1. amorphous In-Ga-Zn oxide (In:Ga:Zn = 3:2:1), H atom (neighbours Zn at 1.73 Å (which has 4 O), In at 1.99 Å (4 O); nearest O at 2.51 and 2.57 Å) at interstitial H (charge -1; as H on metal; nearest metals Zn at 1.7 Å, In at 2.0 Å, Ga at 3.0 Å, In at 3.3 Å and Zn at 3.4 Å): DFT-r2SCAN (remark: such values missed their lab check, which had only other elements; a learned potential made the glass; usually not the lowest form at this charge; includes a lasting rearrangement of the glass) ²H quadrupole coupling C_Q (eQV_zz/h) 0.063 MHz, EFG asymmetry parameter η 0.04
2. amorphous indium gallium zinc oxide with an atomic ratio of In:Ga:Zn = 4:1:1, H atom (neighbours In at 1.95 Å (which has 5 O), In at 2.03 Å (5 O); nearest O at 2.72 and 2.76 Å) at an O vacancy holding two H (charge +2; as one H on metal and a hydroxyl; the missing O was bonded to 4 In; nearest metals In at 2.1 Å, In at 2.3 Å, In at 2.5 Å, In at 2.6 Å and Ga at 3.3 Å): DFT-r2SCAN (remark: such values missed their lab check, which had only other elements; a learned potential made the glass) ²H quadrupole coupling C_Q (eQV_zz/h) -0.025 MHz, EFG asymmetry parameter η 0.64
3. amorphous In-Ga-Zn oxide (In:Ga:Zn = 2:3:1), H atom (neighbours In at 1.72 Å (which has 3 O), Ga at 2.01 Å (3 O); nearest O at 2.48 and 2.67 Å) at an O vacancy holding two H (charge 0; as two H on metals; the missing O was bonded to 2 In and 1 Ga; nearest metals Ga at 1.8 Å, In at 2.1 Å, In at 2.5 Å, Ga at 3.0 Å and Zn at 3.0 Å): HSE06 on r2SCAN geometries (remark: such values missed their lab check, which had only other elements; a learned potential made the glass) ²H quadrupole coupling C_Q (eQV_zz/h) 0.079 MHz, EFG asymmetry parameter η 0.10
4. a-InGaO (In:Ga = 2:1), H atom (neighbours In at 1.83 Å (which has 5 O), In at 1.98 Å (5 O); nearest O at 2.42 and 2.55 Å) at interstitial H (charge -1; as H on metal; nearest metals In at 1.8 Å, In at 2.0 Å, In at 3.0 Å, In at 3.4 Å and Ga at 3.5 Å): LAK on r2SCAN geometries (remark: such values missed their lab check, which had only other elements; a learned potential made the glass; usually not the lowest form at this charge; includes a lasting rearrangement of the glass) ²H quadrupole coupling C_Q (eQV_zz/h) 0.060 MHz, EFG asymmetry parameter η 0.31
5. amorphous indium gallium zinc oxide with an atomic ratio of In:Ga:Zn = 1:3:2, H atom (neighbours Ga at 1.88 Å (which has 5 O), In at 1.89 Å (5 O), Zn at 1.96 Å (4 O); nearest O at 2.33 and 2.44 Å) at interstitial H (charge -1; as H on metal; nearest metals In at 1.9 Å, Ga at 1.9 Å, Zn at 2.0 Å, Ga at 3.1 Å and Ga at 3.3 Å): LAK on r2SCAN geometries (remark: such values missed their lab check, which had only other elements; a learned potential made the glass; usually not the lowest form at this charge) ²H quadrupole coupling C_Q (eQV_zz/h) -0.041 MHz, EFG asymmetry parameter η 0.70
6. a-InZnO (In:Zn = 1:3), H atom (neighbours Zn at 1.63 Å (which has 4 O); nearest O at 2.31 and 2.48 Å; H at 1.30 Å) at two interstitial H from a split H2 (charge 0; as one H on metal and a hydroxyl; the metals nearest to either H are Zn at 1.6 Å, Zn at 2.3 Å, Zn at 2.4 Å, Zn at 2.4 Å and Zn at 2.6 Å): DFT-r2SCAN (remark: such values missed their lab check, which had only other elements; a learned potential made the glass) ²H quadrupole coupling C_Q (eQV_zz/h) 0.053 MHz, EFG asymmetry parameter η 0.55
7. a-InGaO (In:Ga = 3:1), H atom (neighbours Ga at 1.57 Å (which has 3 O), In at 2.37 Å (6 O); nearest O at 2.61 and 2.71 Å) at interstitial H (charge -1; as H on metal; nearest metals Ga at 1.6 Å, In at 2.4 Å, In at 3.1 Å, In at 3.3 Å and Ga at 3.6 Å): HSE06 on r2SCAN geometries (remark: such values missed their lab check, which had only other elements; a learned potential made the glass; usually not the lowest form at this charge; includes a lasting rearrangement of the glass) ²H quadrupole coupling C_Q (eQV_zz/h) 0.072 MHz, EFG asymmetry parameter η 0.12
8. a-GaZnO (Ga:Zn = 1:5), H atom (neighbours Zn at 1.67 Å (which has 3 O), Zn at 1.75 Å (3 O); nearest O at 2.67 and 2.69 Å) at an O vacancy holding one H (charge +1; as H on metal; the missing O was bonded to 5 Zn; nearest metals Zn at 2.1 Å, Zn at 2.1 Å, Zn at 2.4 Å, Zn at 2.4 Å and Zn at 2.8 Å): HSE06 on r2SCAN geometries (remark: such values missed their lab check, which had only other elements; a learned potential made the glass) ²H quadrupole coupling C_Q (eQV_zz/h) -0.038 MHz, EFG asymmetry parameter η 0.75
9. a-GaZnO (Ga:Zn = 1:2), H atom (of a hydroxyl; nearest O at 0.976 and 1.87 Å; its O has Ga at 1.87 Å (which has 4 O), Zn at 2.03 Å (4 O)) at interstitial H (charge -1; as a hydroxyl; nearest metals Ga at 2.3 Å, Zn at 2.4 Å, Ga at 2.6 Å, Ga at 2.7 Å and Zn at 2.8 Å): LAK on r2SCAN geometries (remark: such values missed their lab check, which had only other elements; a learned potential made the glass; it may ionize in a larger cell; metals trap two of the electrons, and in HSE06 such forms are almost never as stable as charge +1) ²H quadrupole coupling C_Q (eQV_zz/h) 0.257 MHz, EFG asymmetry parameter η 0.12
10. a-InZnO (In:Zn = 5:1), H atom (of a hydroxyl; nearest O at 0.975 and 1.98 Å; its O has In at 2.18 Å (which has 6 O), In at 2.29 Å (6 O), In at 2.56 Å (6 O)) at interstitial H (charge +1; as a hydroxyl; nearest metals Zn at 2.5 Å, In at 2.6 Å, In at 2.7 Å, In at 2.9 Å and In at 3.1 Å): LAK on r2SCAN geometries (remark: such values missed their lab check, which had only other elements; a learned potential made the glass) ²H quadrupole coupling C_Q (eQV_zz/h) 0.264 MHz, EFG asymmetry parameter η 0.01
11. a-In₂O₃, H atom (neighbours In at 1.91 Å (which has 6 O), In at 1.98 Å (5 O); nearest O at 2.51 and 2.57 Å) at interstitial H (charge -1; as H on metal; nearest metals In at 1.9 Å, In at 2.0 Å, In at 2.8 Å, In at 3.3 Å and In at 3.6 Å): LAK on r2SCAN geometries (remark: such values missed their lab check, which had only other elements; a learned potential made the glass; usually not the lowest form at this charge) ²H quadrupole coupling C_Q (eQV_zz/h) 0.039 MHz, EFG asymmetry parameter η 0.63
12. a-GaZnO (Ga:Zn = 5:1), H atom (neighbours Ga at 1.62 Å (which has 3 O), Ga at 1.69 Å (4 O); nearest O at 2.39 and 2.54 Å) at an O vacancy holding one H (charge +1; as H on metal; the missing O was bonded to 3 Ga; nearest metals Ga at 1.6 Å, Ga at 1.9 Å, Ga at 2.3 Å, Ga at 3.2 Å and Ga at 3.6 Å): DFT-r2SCAN (remark: such values missed their lab check, which had only other elements; a learned potential made the glass; includes a lasting rearrangement of the glass) ²H quadrupole coupling C_Q (eQV_zz/h) 0.085 MHz, EFG asymmetry parameter η 0.46
13. amorphous In-Ga-Zn oxide (In:Ga:Zn = 5:1:3), H atom (neighbours Zn at 1.66 Å (which has 4 O), In at 2.07 Å (5 O); nearest O at 2.56 and 2.56 Å) at an O vacancy holding one H (charge -1; as H on metal; the missing O was bonded to 3 In and 1 Zn; nearest metals In at 1.6 Å, In at 2.0 Å, Zn at 2.1 Å, In at 2.7 Å and In at 3.4 Å): DFT-r2SCAN (remark: such values missed their lab check, which had only other elements; a learned potential made the glass; it may ionize in a larger cell; metals trap two of the electrons, and in HSE06 such forms are almost never as stable as charge +1) ²H quadrupole coupling C_Q (eQV_zz/h) 0.058 MHz, EFG asymmetry parameter η 0.13
14. a-InZnO (In:Zn = 1:5), H atom (neighbours Zn at 1.65 Å (which has 3 O), Zn at 1.72 Å (3 O), Zn at 2.11 Å (4 O); nearest O at 2.50 and 2.65 Å) at interstitial H (charge -1; as H on metal; nearest metals Zn at 1.7 Å, Zn at 1.7 Å, Zn at 2.1 Å, Zn at 2.6 Å and In at 3.1 Å): HSE06 on r2SCAN geometries (remark: such values missed their lab check, which had only other elements; a learned potential made the glass; usually not the lowest form at this charge) ²H quadrupole coupling C_Q (eQV_zz/h) 0.068 MHz, EFG asymmetry parameter η 0.38
15. a-Ga₂O₃, H atom (neighbours Ga at 1.54 Å (which has 5 O), Ga at 2.13 Å (3 O); nearest O at 2.32 and 2.52 Å) at an O vacancy holding one H (charge -1; as H on metal; the missing O was bonded to 3 Ga; nearest metals Ga at 1.7 Å, Ga at 1.7 Å, Ga at 2.0 Å, Ga at 3.3 Å and Ga at 3.3 Å): DFT-r2SCAN (remark: such values missed their lab check, which had only other elements; a learned potential made the glass; metals trap two of the electrons) ²H quadrupole coupling C_Q (eQV_zz/h) 0.089 MHz, EFG asymmetry parameter η 0.01
16. amorphous indium gallium zinc oxide with an atomic ratio of In:Ga:Zn = 2:1:1, H atom (of a hydroxyl; nearest O at 0.981 and 2.07 Å; its O has Ga at 1.91 Å (which has 4 O), Zn at 2.00 Å (4 O), In at 2.47 Å (7 O)) at interstitial H (charge -1; as a hydroxyl; nearest metals Ga at 2.2 Å, Zn at 2.3 Å, In at 2.4 Å, In at 3.0 Å and In at 3.0 Å): LAK on r2SCAN geometries (remark: such values missed their lab check, which had only other elements; a learned potential made the glass; it may ionize in a larger cell; metals trap two of the electrons, and in HSE06 such forms are almost never as stable as charge +1) ²H quadrupole coupling C_Q (eQV_zz/h) 0.250 MHz, EFG asymmetry parameter η 0.05
17. amorphous indium gallium zinc oxide with an atomic ratio of In:Ga:Zn = 1:4:1, H atom (neighbours Ga at 1.53 Å (which has 3 O); nearest O at 2.72 and 2.82 Å) at an O vacancy holding one H (charge -1; as H on metal; the missing O was bonded to 3 Ga; nearest metals Ga at 1.7 Å, Ga at 1.7 Å, Ga at 1.7 Å, Ga at 3.5 Å and Ga at 3.7 Å): DFT-r2SCAN (remark: such values missed their lab check, which had only other elements; a learned potential made the glass; metals trap two of the electrons, and in HSE06 such forms are almost never as stable as charge +1) ²H quadrupole coupling C_Q (eQV_zz/h) 0.084 MHz, EFG asymmetry parameter η 0.02
18. amorphous In-Ga-Zn oxide (In:Ga:Zn = 1:1:2), H atom (neighbours Ga at 1.66 Å (which has 4 O), In at 1.87 Å (5 O); nearest O at 2.34 and 2.43 Å) at interstitial H (charge -1; as H on metal; nearest metals Ga at 1.7 Å, In at 1.9 Å, Zn at 2.8 Å, Zn at 2.9 Å and Zn at 3.2 Å): LAK on r2SCAN geometries (remark: such values missed their lab check, which had only other elements; a learned potential made the glass; usually not the lowest form at this charge) ²H quadrupole coupling C_Q (eQV_zz/h) 0.094 MHz, EFG asymmetry parameter η 0.05
19. a-GaZnO (Ga:Zn = 2:1), H atom (of a hydroxyl; nearest O at 0.974 and 2.15 Å; its O has Ga at 1.94 Å (which has 4 O), Zn at 2.11 Å (4 O), Zn at 2.14 Å (4 O)) at interstitial H (charge +1; as a hydroxyl; nearest metals Ga at 2.4 Å, Zn at 2.5 Å, Zn at 2.6 Å, Ga at 2.8 Å and Ga at 3.1 Å): DFT-r2SCAN (remark: such values missed their lab check, which had only other elements; a learned potential made the glass) ²H quadrupole coupling C_Q (eQV_zz/h) 0.274 MHz, EFG asymmetry parameter η 0.01
20. a-InZnO (In:Zn = 1:1), H atom (of a hydroxyl; nearest O at 1.009 and 1.62 Å; its O has Zn at 2.00 Å (which has 4 O), In at 2.20 Å (5 O), In at 2.22 Å (5 O)) at an O vacancy holding two H (charge +2; as one H on metal and a hydroxyl; the missing O was bonded to 2 In and 2 Zn; nearest metals Zn at 1.9 Å, In at 2.1 Å, Zn at 2.6 Å, In at 3.0 Å and In at 3.6 Å): HSE06 on r2SCAN geometries (remark: such values missed their lab check, which had only other elements; a learned potential made the glass) ²H quadrupole coupling C_Q (eQV_zz/h) 0.170 MHz, EFG asymmetry parameter η 0.02
21. a-InZnO (In:Zn = 1:2), H atom (neighbours Zn at 1.60 Å (which has 3 O), Zn at 1.71 Å (3 O); nearest O at 2.63 and 2.75 Å) at an O vacancy holding one H (charge -1; as H on metal; the missing O was bonded to 1 In and 3 Zn; nearest metals Zn at 1.9 Å, Zn at 2.1 Å, In at 2.3 Å, Zn at 2.4 Å and Zn at 2.8 Å): DFT-r2SCAN (remark: such values missed their lab check, which had only other elements; a learned potential made the glass; it may ionize in a larger cell; metals trap two of the electrons, and in HSE06 such forms are almost never as stable as charge +1) ²H quadrupole coupling C_Q (eQV_zz/h) 0.062 MHz, EFG asymmetry parameter η 0.42
22. a-InZnO (In:Zn = 2:1), H atom (of a hydroxyl; nearest O at 0.980 and 1.91 Å; its O has Zn at 1.98 Å (which has 4 O), In at 2.21 Å (3 O)) at interstitial H (charge -1; as a hydroxyl; nearest metals Zn at 2.4 Å, In at 2.5 Å, Zn at 2.6 Å, In at 2.8 Å and In at 3.1 Å): HSE06 on r2SCAN geometries (remark: such values missed their lab check, which had only other elements; a learned potential made the glass; metals trap two of the electrons, and in HSE06 such forms are almost never as stable as charge +1; includes a lasting rearrangement of the glass) ²H quadrupole coupling C_Q (eQV_zz/h) 0.251 MHz, EFG asymmetry parameter η 0.04
23. a-GaZnO (Ga:Zn = 1:1), H atom (of a hydroxyl; nearest O at 0.985 and 1.78 Å; its O has Ga at 1.88 Å (which has 4 O), Zn at 1.99 Å (4 O)) at interstitial H (charge -1; as a hydroxyl; nearest metals Zn at 2.4 Å, Ga at 2.5 Å, Ga at 2.6 Å, Zn at 2.6 Å and Ga at 2.9 Å): DFT-r2SCAN (remark: such values missed their lab check, which had only other elements; a learned potential made the glass; metals trap two of the electrons) ²H quadrupole coupling C_Q (eQV_zz/h) 0.230 MHz, EFG asymmetry parameter η 0.07
24. a-InGaO (In:Ga = 1:1), H atom (of a hydroxyl; nearest O at 0.996 and 1.60 Å; its O has Ga at 1.87 Å (which has 4 O), In at 2.16 Å (5 O)) at interstitial H (charge +1; as a hydroxyl; nearest metals Ga at 2.3 Å, Ga at 2.5 Å, In at 2.7 Å, In at 2.8 Å and Ga at 3.3 Å): HSE06 on r2SCAN geometries (remark: such values missed their lab check, which had only other elements; a learned potential made the glass; includes a lasting rearrangement of the glass) ²H quadrupole coupling C_Q (eQV_zz/h) 0.199 MHz, EFG asymmetry parameter η 0.10
25. amorphous indium gallium zinc oxide with an atomic ratio of In:Ga:Zn = 2:1:2, H atom (neighbours Zn at 1.63 Å (which has 3 O), In at 1.88 Å (5 O); nearest O at 2.56 and 2.63 Å) at an O vacancy holding one H (charge +1; as H on metal; the missing O was bonded to 3 In and 1 Zn; nearest metals In at 1.8 Å, Zn at 2.0 Å, In at 2.2 Å, Ga at 3.5 Å and Zn at 3.7 Å): LAK on r2SCAN geometries (remark: such values missed their lab check, which had only other elements; a learned potential made the glass; includes a lasting rearrangement of the glass) ²H quadrupole coupling C_Q (eQV_zz/h) 0.084 MHz, EFG asymmetry parameter η 0.23
26. amorphous In-Ga oxide (In:Ga = 1:2), H atom (neighbours Ga at 1.53 Å (which has 3 O); nearest O at 2.24 and 2.69 Å) at an O vacancy holding one H (charge -1; as H on metal; the missing O was bonded to 3 Ga; nearest metals Ga at 1.6 Å, In at 2.2 Å, Ga at 2.3 Å, Ga at 2.9 Å and Ga at 3.4 Å): HSE06 on r2SCAN geometries (remark: such values missed their lab check, which had only other elements; a learned potential made the glass; metals trap two of the electrons, and in HSE06 such forms are almost never as stable as charge +1) ²H quadrupole coupling C_Q (eQV_zz/h) 0.083 MHz, EFG asymmetry parameter η 0.06
27. amorphous InGaZnO4 (cooled at 270 K/ps), H atom (of a hydroxyl; nearest O at 1.005 and 1.62 Å; its O has Zn at 2.04 Å (which has 4 O), In at 2.15 Å (5 O), In at 2.28 Å (4 O)) at interstitial H (charge -1; as a hydroxyl; nearest metals In at 2.4 Å, In at 2.6 Å, Zn at 2.6 Å, Zn at 2.8 Å and Ga at 2.9 Å): LAK on r2SCAN geometries (remark: such values missed their lab check, which had only other elements; a learned potential made the glass; it may ionize in a larger cell; metals trap two of the electrons, and in HSE06 such forms are almost never as stable as charge +1; includes a lasting rearrangement of the glass) ²H quadrupole coupling C_Q (eQV_zz/h) 0.179 MHz, EFG asymmetry parameter η 0.09
28. amorphous In-Ga-Zn oxide (In:Ga:Zn = 10:1:1), H atom (neighbours Ga at 1.64 Å (which has 4 O), In at 2.14 Å (5 O); nearest O at 2.64 and 2.72 Å) at an O vacancy holding one H (charge +1; as H on metal; the missing O was bonded to 3 In and 1 Ga; nearest metals Ga at 1.8 Å, In at 2.2 Å, In at 2.5 Å, In at 2.8 Å and In at 3.6 Å): DFT-r2SCAN (remark: such values missed their lab check, which had only other elements; a learned potential made the glass; the structure isn't a minimum in HSE06) ²H quadrupole coupling C_Q (eQV_zz/h) 0.065 MHz, EFG asymmetry parameter η 0.12
29. amorphous indium gallium zinc oxide with an atomic ratio of In:Ga:Zn = 5:1:6, H atom (neighbours Zn at 1.73 Å (which has 3 O), In at 1.81 Å (5 O); nearest O at 2.57 and 2.67 Å) at an O vacancy holding one H (charge -1; as H on metal; the missing O was bonded to 2 In and 2 Zn; nearest metals Zn at 2.0 Å, In at 2.0 Å, Zn at 2.2 Å, In at 2.4 Å and Zn at 3.1 Å): DFT-r2SCAN (remark: such values missed their lab check, which had only other elements; a learned potential made the glass; it may ionize in a larger cell; metals trap two of the electrons, and in HSE06 such forms are almost never as stable as charge +1) ²H quadrupole coupling C_Q (eQV_zz/h) 0.065 MHz, EFG asymmetry parameter η 0.33
30. amorphous indium gallium zinc oxide with an atomic ratio of In:Ga:Zn = 2:1:3, H atom (of a hydroxyl; nearest O at 1.012 and 1.62 Å; its O has Ga at 1.91 Å (which has 4 O), Zn at 2.23 Å (5 O), In at 2.30 Å (6 O)) at interstitial H (charge +1; as a hydroxyl; nearest metals Ga at 2.2 Å, Zn at 2.4 Å, Zn at 2.6 Å, Ga at 2.9 Å and In at 2.9 Å): DFT-r2SCAN (remark: such values missed their lab check, which had only other elements; a learned potential made the glass) ²H quadrupole coupling C_Q (eQV_zz/h) 0.169 MHz, EFG asymmetry parameter η 0.05
31. amorphous indium gallium zinc oxide with an atomic ratio of In:Ga:Zn = 4:2:3, H atom (neighbours Ga at 1.56 Å (which has 3 O); nearest O at 2.94 and 2.96 Å) at an O vacancy holding one H (charge -1; as H on metal; the missing O was bonded to 1 In, 1 Ga and 1 Zn; nearest metals Ga at 1.8 Å, Zn at 2.5 Å, In at 2.6 Å, Zn at 3.0 Å and In at 3.5 Å): HSE06 on r2SCAN geometries (remark: such values missed their lab check, which had only other elements; a learned potential made the glass; it may ionize in a larger cell; metals trap two of the electrons, and in HSE06 such forms are almost never as stable as charge +1) ²H quadrupole coupling C_Q (eQV_zz/h) 0.078 MHz, EFG asymmetry parameter η 0.08
32. a-InGaO (In:Ga = 1:5), H atom (neighbours Ga at 1.71 Å (which has 4 O), Ga at 1.74 Å (4 O); nearest O at 2.27 and 2.34 Å) at an O vacancy with one H 2.9 Å away (charge -1; as H on metal; the missing O was bonded to 4 Ga; the metals nearest to the vacant site are Ga at 1.4 Å, Ga at 1.5 Å, Ga at 2.4 Å, Ga at 3.5 Å and Ga at 3.8 Å): HSE06 on r2SCAN geometries (remark: such values missed their lab check, which had only other elements; a learned potential made the glass; metals trap two of the electrons, and in HSE06 such forms are almost never as stable as charge +1) ²H quadrupole coupling C_Q (eQV_zz/h) 0.049 MHz, EFG asymmetry parameter η 0.85